Simulation summary

formula, space group, system, theory, ionization potential (IP) [eV]
Sr₅N₂Se₂(110), "C2/m, no. 12", 9.2 Å thick, DFT-r2SCAN, 3.58